Computed values

1. Mo3Al5 (space group P4/mmm): r2SCAN DOS near E_F (about ±0.2 eV) 0.609 states/eV per atom
2. CsTlH2 (space group R-3m): LDA DOS near E_F (about ±0.2 eV) 0.184 states/eV per atom, mean magnitude of the group velocity on the Fermi surface 6.170 10⁵ m/s
3. NbWO4 (space group Cm): PBE DOS near E_F (about ±0.2 eV) 0.339 states/eV per atom
4. Ga2AlInAs3Sb (space group Pmm2), -4.5% biaxial strain in the (010) plane, other dimensions held: PBEsol DOS near E_F (about ±0.2 eV) 0.045 states/eV per atom, avg. in-plane stress (+ = tension) -7.735 GPa